First-principles data

1. Sr6RhPd intermetallic (Amm2, orthorhombic): r2SCAN+rVV10 layer strain when freed 0.0 %, layer spacing in the crystal 6.91 Å, shortest contact between layers 4.31 Å
2. Zn3GeF8(010) surface (Cm, monoclinic), terminated by Zn3GeF8 over Zn3GeF8: r2SCAN outer atoms move out from slab middle (Ge) 0.28 Å
3. Ag2(NO3)Br (Pnma), F on O's site, site 4c at 0.29 0.25 0.71, in equilibrium with the phases into which the crystal would decompose: r2SCAN with HSE06 band edges (remark: By its imaginary polar vibration the perfect crystal would distort at 0 K, and these numbers are for the undistorted form) formation energy with Fermi level at valence band top (charge +1) 1.31 eV, formation energy with Fermi level at valence band top (charge 0) 1.55 eV, formation energy with Fermi level at valence band top (charge -1) 2.59 eV
4. strontium neodymium copper sulfide SrNdCuS3 (Pnma, orthorhombic), (101) face, terminated by Cu over S and S: r2SCAN surface energy 0.62 J/m2
5. mercuric iodide (P42/nmc, tetragonal): r2SCAN+rVV10 layer thickness between outermost nuclei 3.59 Å, layer strain when freed -1.2 %, layer spacing in the crystal 6.23 Å, shortest contact between layers 4.12 Å
6. Yb3AuIn3Ge2 (P-62m), (11-20) surface, ending in half a plane of In over In: r2SCAN work function 3.85 eV
7. barium aluminum oxide Ba3AlO (Pm-3m, cubic), (111) face, terminated by a half-occupied layer of O over Ba3Al: r2SCAN+rVV10 surface energy 0.72 J/m2
8. β-SbO2 (C2/c), C on O's site, site 8f at 0.19 0.45 0.68, in the growth that favours it most: r2SCAN with HSE06 band edges formation energy with Fermi level at valence band top (charge -2) 9.36 eV